DFT results

Formula	Case	Functional	Remark	Si 2p3/2 binding energy (referenced to the vacuum level of the adsorbate-free surface, calibrated to one measured line) [eV]	XPS chemical shift of Si 2p3/2 from the substrate component [eV]
clean Si(100)-p(2×2) surface with asymmetric dimers	surface Si atom (bonded to 3 Si, and to Ge of the adsorbate; 0.3 Å below the adsorbate-free surface's top heavy atom) beside reacted GeH4 (split into GeH3 (on Si) and H (on Si)), at a coverage of 0.85/nm²	PBEsol ΔSCF on r2SCAN+rVV10 geometries	its lab check passed, but had no case like this; other products may be lower	104.58	0.24